TM run on AlGa6Sb7 (space group Imm2), substitutional indium impurity at the gallium site (In_Ga) (site 2 of 3), on 1 of 12 sublattice sites (remark: doubtful: it includes the strain energy of another functional's geometry) finished: energy of substitution = 0.21 eV
PBEsol run on Al2NiPt3 (space group C2/m), substitutional iridium impurity at the platinum site (Ir_Pt) (next to 6 Al, 2 Ni and 4 Pt), on 1 of 18 sublattice sites finished: energy of substitution = 0.55 eV
r²SCAN run on Zr3VN4 (space group R-3m), Bi substituting for V, 1 in 4 (remark: doubtful: the cells may be in different spin or electronic states, so their differences needn't come from the stated change) finished: energy of substitution = 4.85 eV
PET-OMAD-S (machine-learned potential) run on Al2AuCa (space group Cmcm), substitutional lead impurity at the aluminum site (Pb_Al), on 1 of 16 sublattice sites finished: energy of substitution = 0.54 eV